With r2SCAN, we obtain for cubic In5 S8 Zn1 (F4̄3m) a ħω_ph at 50% of cumulative ρ(77 K) of 7.1 meV.
Calculations on YRu2Si2 (I4/mmm) with r2SCAN yield a ħω_ph at 50% of cumulative ρ(77 K) of 16 meV.
With r2SCAN, we obtain for cubic Cd1 Li2 Sn1 (Fm3̄m) a ħω_ph at 50% of cumulative ρ(77 K) of 4.8 meV.
With PBEsol+SOC, we obtain for Lu4Ir7Ge6 (Im-3m) a ħω_ph at 50% of cumulative ρ(77 K) of 15 meV.
Calculations on tetragonal Si1 W1 (P4/nmm) with r2SCAN yield a ħω_ph at 50% of cumulative ρ(77 K) of 19 meV.
With PBEsol+SOC, we obtain for tetragonal yttrium platinum borocarbide (YPt₂B₂C) (I4/mmm) a ħω_ph at 50% of cumulative ρ(77 K) of 9.7 meV.
With PBEsol+SOC, we obtain for hexagonal Ca1 Li1 Pb1 (P6̄m2) a ħω_ph at 50% of cumulative ρ(77 K) of 7.4 meV.
With r2SCAN, we obtain for CaC2-type LuC2 (I4/mmm) a ħω_ph at 50% of cumulative ρ(77 K) of 10 meV.
Calculations on monoclinic Sc6 Se5 Si1 (C2/m) with r2SCAN yield a ħω_ph at 50% of cumulative ρ(77 K) of 17 meV.
Calculations on tetragonal Pd1 Pt2 Zn3 (P4/mmm) with PBEsol+SOC yield a ħω_ph at 50% of cumulative ρ(77 K) of 11 meV.
With PBEsol+SOC, we obtain for Heusler ScNi2Sn (Fm-3m) a ħω_ph at 50% of cumulative ρ(77 K) of 11 meV.
Calculations on hexagonal Ge1 Pd1 Sc1 (P6̄2m) with r2SCAN yield a ħω_ph at 50% of cumulative ρ(77 K) of 10 meV.